Simulation summary

Calculations on S substituting for As in c-boron monoarsenide (substitution level 1/16) with PBEsol (remark: doubtful) yield an energy of substitution of 1.16 eV. With r2SCAN, we obtain for Na2ClF (P4/mmm) (remark: doubtful: it includes the strain energy of another functional's geometry) an alloy formation enthalpy from the Fm-3m parent compounds NaF and NaCl of 144.6 meV/atom. Calculations on the (11-20) surface plane of TaWTiC3 (P3m1) (slab thickness = 6.2 Å) with PBEsol yield a specific surface energy of 3.38 J/m2. Calculations on Cu2CoRu (P3m1) with PBEsol yield a theoretical band gap of 0.00 eV. With HSEsol, we obtain for Nb substituting for W in ordered W0.5Mo0.5S1.5Te0.5 (P3m1) (biaxially strained by -1.5% in the ordered crystal's own (0001) plane, 1 out of 4) a theoretical widest DOS gap near the Fermi level E_F of 0.608 eV and a theoretical energy gap between occupied and unoccupied states of 0.000 eV. With PBEsol, we obtain for the (11-20) surface plane of BeGeAs2 (P3m1) (slab thickness = 3.8 Å) a theoretical band gap of 1.40 eV. With MACE-MPA-0 (machine-learned potential), we obtain for MoTa3Ge4Si4 (I4mm) a bulk modulus K of 160 GPa. Calculations on Zr substituting for Hf in Al3AuHf2 (R-3m) (doped with 12.5% zirconium) with LDA yield an electronic density of states near the Fermi level (within about 0.4 eV) of 0.634 states/eV per atom.